DFT results

transition-state theory on optB88-vdW//r²SCAN+rVV10 run on dried a-SiO₂ with strained, exposed Si sites and 1.4 free OH/nm², reaction O-H* + SiHCl3 → O-SiHCl2* + HCl, surface cell area 1.45 nm², p = 10 Pa (remark: r2SCAN+rVV10 missed its lab check on sticking probabilities; a higher saddle may lie on the way; one patch of a glass that a learned potential made; the slab has a lower form; with estimated vibrations) finished: log₁₀ of the net reaction rate per surface site (s⁻¹) at 150 °C, side reactions ignored = -4.0, log₁₀ of the net reaction rate per surface site (s⁻¹) at 250 °C, side reactions ignored = -3.3, log₁₀ of the net reaction rate per surface site (s⁻¹) at 350 °C, side reactions ignored = -2.8, log₁₀ of the net reaction rate per surface site (s⁻¹) at 450 °C, side reactions ignored = -2.5
transition-state theory on HSE06-D3(BJ)//r²SCAN+rVV10 run on amorphous HfO₂ surface bearing 6.7 OH groups per nm², reaction O-[C3H9Si]* + HfCpCl3 → O-Hf(C5H5)Cl2* + [C3H9Si]Cl (HfCpCl3 = trichloro(cyclopentadienyl)hafnium) at a full inhibitor layer of (dimethylamino)trimethylsilane (bound by SiMe3(NMe2) + H* → SiC3H9* + C2H7N; 2.5 per nm²), surface cell area 1.19 nm², p = 10 Pa (remark: not checked against measurements; from a constrained structure, not a true saddle; one patch of a glass that a learned potential made; the products lie above the transition state; with estimated vibrations) finished: log₁₀ of the net reaction rate per surface site (s⁻¹) at 150 °C, side reactions ignored = -0.1, log₁₀ of the net reaction rate per surface site (s⁻¹) at 250 °C, side reactions ignored = 0.3, log₁₀ of the net reaction rate per surface site (s⁻¹) at 350 °C, side reactions ignored = 0.1
transition-state theory on r²SCAN+rVV10 run on a-Si₃N₄ with 4.3 NH₂/nm² and 4.3 NH/nm², reaction [C4H10N]H* + Hf(NMe2)4 → [C4H10N]Hf(NMe2)3* + HNMe2 (Hf(NMe2)4 = tetrakis(dimethylamido)hafnium) at a full inhibitor layer of butylamine (bound by BuNH2 → C4H11N*; 1.7 per nm²), less one molecule per cell,, surface cell area 1.16 nm², p = 10 Pa (remark: not checked against measurements; its edge-sharing tetrahedra may be unusually reactive; one patch of a glass that a learned potential made; the slab has a lower form; with estimated vibrations) finished: log₁₀ of the net reaction rate per surface site (s⁻¹) at 150 °C, side reactions ignored = 0.1, log₁₀ of the net reaction rate per surface site (s⁻¹) at 250 °C, side reactions ignored = -0.6, log₁₀ of the net reaction rate per surface site (s⁻¹) at 350 °C, side reactions ignored = -1.5
transition-state theory on r²SCAN+rVV10 run on clean Ru(0001), reaction [C2H3O2]* + HfCl4 → Cl* + [C2H3O2]HfCl3* at a full inhibitor layer of acetic acid (bound by AcOH → C2H3O2* + ½ H2; 7.6 per nm²), less one molecule per cell,, surface cell area 1.57 nm², p = 10 Pa (remark: not checked against measurements; a higher saddle may lie on the way; the product can fall back, so it assumes a further step that takes 1 s; with estimated vibrations) finished: log₁₀ of the net reaction rate per surface site (s⁻¹) at 150 °C, side reactions ignored = 4.1, log₁₀ of the net reaction rate per surface site (s⁻¹) at 250 °C, side reactions ignored = 3.6, log₁₀ of the net reaction rate per surface site (s⁻¹) at 350 °C, side reactions ignored = 1.1